{"compound": "O adatom on clean NiAl(110)", "system": "coverage 1.08 per nm²", "method": "r2SCAN+rVV10", "remark": "this method missed its lab check", "adsorbate binding energy E_b (more negative = stronger binding) [eV]": -6.11, "ΔE_ads relative to ½ O2(g) [eV]": -3.28}
{"compound": "atomic O adsorbed on hydroxylated α-Al2O3(0001), with 5.1 terminal OH and 5.1 bridging OH per nm²", "system": "coverage 0.73 per nm²", "method": "r2SCAN+rVV10", "remark": "not checked against measurements; a bond of the surface opens", "adsorbate binding energy E_b (more negative = stronger binding) [eV]": -1.89, "ΔE_ads relative to ½ O2(g) [eV]": 0.95}
{"compound": "CO adsorbed at aminated monoclinic HfO2(001) (bridging NH2: 3.8 nm⁻², bridging OH: 3.8 nm⁻²)", "system": "coverage 0.95 per nm², intact", "method": "HSE06-D3//r2SCAN+rVV10", "remark": "not checked against measurements; the surface is metastable, as it has a lower form", "adsorbate binding energy E_b (more negative = stronger binding) [eV]": -0.39}
{"compound": "SiHF3 adsorbed on Ru(0001)", "method": "r2SCAN+rVV10//rev-vdW-DF2", "remark": "the same calculation in rev-vdW-DF2 missed its lab check", "adsorption energy ΔE_ads (exothermic negative) [eV]": -0.33, "formation energy E_f with respect to gaseous HF, SiH4 and H2 [eV]": -4.49}
{"compound": "H2S adsorbed on dried amorphous SiO2, with strained, exposed Si and 1.4 free OH per nm²", "system": "coverage 0.69 per nm², intact", "method": "HSE06-D3//r2SCAN+rVV10", "remark": "the same calculation in r2SCAN+rVV10 missed its lab check; one small patch, and a learned potential made the glass; the surface is metastable, as it has a lower form", "adsorbate binding energy E_b (more negative = stronger binding) [eV]": -0.53}
{"compound": "atomic I adsorbed on Si-terminated PtSi(011) (axes b < a < c) precovered with 3.8 CH2CHCH2 per nm²", "system": "1.58 nm² cell", "method": "rev-vdW-DF2", "remark": "this method missed its lab check on clean surfaces", "adsorption energy ΔE_ads (exothermic negative) [eV]": -2.47, "change in adsorbate binding energy from the clean surface (positive = weakened, negative = strengthened) [eV]": 0.25}
{"compound": "B2H6/anatase TiO2(101) adsorption system with a bare substrate", "system": "coverage 0.86 per nm², intact", "method": "ωB97M-V//r2SCAN+rVV10", "remark": "not checked against measurements", "adsorbate binding energy E_b (more negative = stronger binding) [eV]": -0.48}
{"compound": "AlF3 adsorbed on Rh(111)", "method": "optB88-vdW//rev-vdW-DF2", "remark": "the same calculation in rev-vdW-DF2 missed its lab check", "adsorption energy ΔE_ads (exothermic negative) [eV]": -1.32, "formation energy referenced to solid Al and gas-phase HF and H2 [eV]": -5.39}
{"compound": "AlMeCl2 adsorbed on bare Si(100), with buckled dimers (p(2×2))", "system": "coverage 0.85 per nm², intact", "method": "r2SCAN+rVV10", "remark": "this method missed its lab check; counts from the monomer, though the vapour can be largely dimers; at best metastable, as a reacted form is lower in r2SCAN+rVV10", "adsorbate binding energy E_b (more negative = stronger binding) [eV]": -2.17}
{"compound": "HF-adsorbed hydroxylated bixbyite In2O3 (111) surface, 3.4 bridging OH groups/nm²", "system": "coverage 0.56 per nm², intact", "method": "HSE06-D3//r2SCAN+rVV10", "remark": "not checked against measurements; at best metastable, as a reacted form is lower in r2SCAN+rVV10", "adsorbate binding energy E_b (more negative = stronger binding) [eV]": -0.96}
{"compound": "HCHO adsorbed on W(110)", "method": "rev-vdW-DF2", "remark": "this method missed its lab check", "adsorption energy ΔE_ads (exothermic negative) [eV]": -2.47, "formation energy E_f with respect to gaseous CH4, H2O and H2 [eV]": -0.14}
{"compound": "HI/Cu(111)", "method": "r2SCAN+rVV10//rev-vdW-DF2", "remark": "the same calculation in rev-vdW-DF2 missed its lab check", "adsorption energy ΔE_ads (exothermic negative) [eV]": -0.46}
{"compound": "SiMe3(NHSiMe3) adsorbed on Mo(110), with half a layer of O in threefold hollows (2×1)", "system": "coverage 0.89 per nm², intact", "method": "vdW-DF2", "remark": "not checked against measurements", "adsorbate binding energy E_b (more negative = stronger binding) [eV]": -0.73}
{"compound": "pyridine adsorbed on β-Si3N4(0001) with 6.0 OH and 6.0 NH per nm²", "system": "coverage 0.67 per nm², intact", "method": "r2SCAN+rVV10", "remark": "not checked against measurements; the surface is metastable, as it has a lower form", "adsorbate binding energy E_b (more negative = stronger binding) [eV]": -0.79}
{"compound": "SiCl4 adsorption on fluorinated rutile-phase SnO2(110) (4.7 F_t and 4.7 F_br per nm²)", "system": "coverage 0.78 per nm², intact", "method": "HSE06-D3//r2SCAN+rVV10", "remark": "not checked against measurements; depends on the slab's thickness; at best metastable, as a reacted form is lower in r2SCAN+rVV10", "adsorbate binding energy E_b (more negative = stronger binding) [eV]": -0.53}
{"compound": "OH on TiN(111) with the next N layer replaced by a full layer of O", "system": "coverage 1.08 per nm², intact", "method": "RPA@PBEsol//r2SCAN+rVV10", "remark": "not checked against measurements; an idealized termination; a bond of the surface opens", "adsorbate binding energy E_b (more negative = stronger binding) [eV]": -3.38}